H at an interstitial site in low-density amorphous InGaZnO₄, ρ = 5.24 g cm⁻³, realization no. 8 of the 168-atom cell, electron chemical potential at the CBM, atomic reference ½H₂ by HSE06 (relaxed in HSE06) (remark: a learned potential made the glass; not checked against measurements) → formation energy at the most stable site (charge +1) -1.05 eV, formation energy at the most stable site (charge -1, counting only the hydride at -1) 0.52 eV
aqueous oxidation of the Si-Si bond of SiF-Si at a corner of a ten-atom cage cut from silicon and capped with H, as on a (111) face (a cluster model of silicon) by H2O2, 3 more waters included explicitly, 1 mol dm⁻³ etchant, oxidation proceeds stepwise by r2SCAN-D4/SMD//B3LYP-D4 (remark: this method missed its lab check) → Gibbs energy barrier at 25 °C (largest rise from the reactants or any minimum reached first) 54.1 kJ/mol, log10 of the Eyring rate per bond in s⁻¹ (25 °C, 1 mol/L of etchant) 3.3
neutral S atom interacting with a neutral Ca atom in vacuum, lowest state found, impact parameter b = 0, vs. Ecm by scalar-relativistic Hartree-Fock (remark: not checked against measurements) → distance of closest approach (at 1 eV) 1.877 Å, distance of closest approach (at 3 eV) 1.802 Å, distance of closest approach (at 10 eV) 1.574 Å, distance of closest approach (at 30 eV) 1.267 Å, distance of closest approach (at 100 eV) 0.966 Å, distance of closest approach (at 300 eV) 0.704 Å
fluorinated MgO(111), with 13.1 bridging F per nm², after replacing 4.4 O per nm² by 2 F each, 0.92 nm² cell by r2SCAN+rVV10 (remark: a rebuilt layer, which a real surface needn't reach) → highest occupied level of the slab's upper half (relative to vacuum) -8.17 eV, lowest unoccupied level of the slab's upper half (relative to vacuum) -2.44 eV
a-TiO₂ with an OH site density of 4.1 sites/nm², reaction [C6H6N]* + Ru(tmm)(CO)3 → [C6H6N]Ru(tmm)(CO)2* + CO (Ru(tmm)(CO)3 = tricarbonyl(trimethylenemethane)ruthenium) at a full inhibitor layer of aniline (bound by aniline + OH* → C6H6N* + H2O; 2.7 per nm²), less one molecule per cell,, in-plane cell area 1.46 nm², pressure of the gas 10 Pa by transition-state theory on optB88-vdW//r2SCAN+rVV10 (remark: not checked against measurements; from a constrained structure, not a true saddle; one patch of a glass that a learned potential made; with estimated vibrations) → log10 of the net rate per site in s⁻¹, ignoring competing reactions (150 °C) -12.7, log10 of the net rate per site in s⁻¹, ignoring competing reactions (250 °C) -10.4, log10 of the net rate per site in s⁻¹, ignoring competing reactions (350 °C) -8.9
Mo adatom on freestanding 1T-PtSe₂ (monolayer) with an isolated Pt vacancy by r2SCAN+rVV10 (remark: not checked against measurements; a trap on the path costs more to leave; leaving the opening costs more) → barrier to pass through the sheet from where it lands (from above) 0.29 eV, barrier to pass through the sheet from where it lands (from below) 3.17 eV
Cu2O(100) with 5.6 bridging OH per nm² (a model of copper's native oxide), carrying the product of Ru(EtCp)2 → C14H17Ru* + H* (by C-H scission, and then H2O leaves to the gas, taking the surface's OH with it), H2 adsorbed, 1.43 nm² cell by r2SCAN+rVV10 (remark: the precursor's own reaction is doubtful; the reference surface relaxed to a lower form) → change in the cell's dipole moment on adsorption (positive if its positive end points outward) 0.00 e Å, zero-point correction to the adsorption energy 0.06 eV, harmonic entropy of adsorption (250 °C, 1 bar) -80 J/(mol K)
clean W(110), reacted ClF3 (split into Cl (on W) and 3 × F (on W)), coverage = 0.88/nm2 by r2SCAN on r2SCAN+rVV10 geometries (remark: other products may be lower) → work function with the adsorbate 4.76 eV